DFT results

[DFT-PBEsol] OH-terminated α-cristobalite SiO2(101) with 4.9 single Si-OH groups per nm², band of the bend of OH bonded to Si (mixed with the Si-O stretch of OH bonded to Si; motion of the slab's own bonds; the lower in wavenumber of 2 such; one mode per cell) at the reacting site after the step O-HfBr3* + H2O → O-HfBr2(OH)* + HBr (earlier: HfBr4 binds at O-H and loses Br as HBr), 1.6 nm² supercell (remark: not checked against measurements; the product may have lower forms): surface-normal component of the infrared intensity per cell = 20 km/mol